First-principles data

| Formula | Case | Method | Remark | Minimum N-W distance between adsorbate N and surface W [Å] |
|---|---|---|---|---|
| atomic N adsorbed on W(110), with half a layer of O in threefold hollows (2×1) | surface coverage 0.88 /nm² | RPBE | a bond of the surface opens | 1.97 |